Simulation summary

- TiPN3 (Amm2, No. 38), at 300 K: DFT-r2SCAN median speed (heat carriers along the best direction) 4.9 km/s, median lifetime (heat carriers along the best direction) 3.0 ps